strontium selenate [P2_1/c, No. 14], (001)-oriented surface, slab thickness = 6.9 Å by DFT (PBEsol) => specific surface energy 0.34 J/m^2
SrZn2 [P63/mmc], (10-10) surface, 5.0 Å film by SOGGA (remark: doubtful: it includes the strain energy of another functional's geometry) => specific surface energy 0.65 J/m^2
Hf6Fe5Co [Immm, No. 71], (001)-oriented surface, slab thickness = 6.6 Å by MACE-MPA-0 (machine-learned potential) => specific surface energy 1.96 J/m^2
KRh2P2 [I4/mmm, No. 139], (101)-oriented surface, slab thickness = 3.7 Å by HSE06 hybrid DFT (remark: doubtful: it includes the strain energy of another functional's geometry) => specific surface energy 1.02 J/m^2
SrMg3SnN4 [Cm, No. 8], (010)-oriented surface, slab thickness = 6.9 Å by PET-OMAD-S (machine-learned potential) => specific surface energy 1.45 J/m^2
YIrGe [Pnma], (010) surface, 8.5 Å film by HSE06 hybrid DFT (remark: doubtful: it includes the strain energy of another functional's geometry) => specific surface energy 1.67 J/m^2
Rb3As2 [C2/c, No. 15], (110)-oriented surface, slab thickness = 18.9 Å by r2SCAN+SOC (remark: doubtful: it includes the strain energy of another functional's geometry) => specific surface energy 0.23 J/m^2
nickel monoselenide [P4_2/mnm, No. 136], (101)-oriented surface, slab thickness = 9.3 Å by HSE06 hybrid DFT (remark: doubtful: it includes the strain energy of another functional's geometry) => specific surface energy 0.47 J/m^2